Simulation summary

Task: estimate the HSE06 hybrid DFT result for Zn3Co3(AsO4)4 (space group P21/c, no. 14).
Answer: computed band gap E_g 3.72 eV